DFT results

monoclinic P21/c ZrO2 co-doped with Zn (6.25%) and Mo (6.25%) on the cation sublattice, no applied stress, one SQS realization with cell contents Zr28Zn2Mo2O64 | DFT (PBEsol) (remark: not checked against measurements) | direction-averaged optical permittivity: 5.58
silicon-doped tetragonal-phase Hf0.75Zr0.25O2 (P42/nmc), doping level 3.12% of cation sites, no applied stress, one SQS realization with cell contents Hf23Zr8SiO64 | DFT (PBEsol) (remark: not checked against measurements) | direction-averaged optical permittivity: 5.23
monoclinic (P21/c) Hf0.5Zr0.5O2 with Tm on 12.5% of the cation sites and compensating vacancies on 3.12% of the O sites, stress-free, one quasi-random Hf14Zr14Tm4O62 cell | r2SCAN+rVV10 (remark: not checked against measurements) | direction-averaged optical permittivity: 4.59
Ga–Sc co-doped polar o-phase Hf0.5Zr0.5O2 (Pca2_1) with Ga on 3.12% and Sc on 3.12% of cation sites, compensated by vacancies on 1.56% of O sites, no applied stress, one SQS realization with cell contents Hf15Zr15GaScO63 | DFT (PBEsol) (remark: not checked against measurements) | direction-averaged optical permittivity: 5.28
tetragonal (P42/nmc) HfO2 with K on 6.25% of the cation sites and compensating vacancies on 4.69% of the O sites, stress-free, one quasi-random Hf30K2O61 cell | DFT (PBEsol) (remark: not checked against measurements; the tetragonal cell is distorted, and is tetragonal only on average; the cell is held, and may deform if free) | direction-averaged optical permittivity: 4.95
polar orthorhombic (Pca21) HfO2 with Sr on 3.12% of the cation sites and Mo on 3.12% of the cation sites, no applied stress, one SQS realization with cell contents Hf30SrMoO64 | hybrid DFT (HSE06) (remark: not checked against measurements) | direction-averaged optical permittivity: 4.47
Gd–Ti co-doped polar o-phase Hf0.5Zr0.5O2 (Pca2_1) with Gd on 6.25% and Ti on 3.12% of cation sites, compensated by vacancies on 1.56% of O sites, no applied stress, one SQS realization with cell contents Zr15Hf14Gd2TiO63 | r2SCAN+rVV10 (remark: not checked against measurements) | direction-averaged optical permittivity: 4.89
Al–Y co-doped polar o-phase HfO2 (Pca2_1) with Al on 3.12% and Y on 3.12% of cation sites, compensated by vacancies on 1.56% of O sites, no applied stress, one SQS realization with cell contents Hf30AlYO63 | DFT (PBEsol) (remark: not checked against measurements) | direction-averaged optical permittivity: 5.02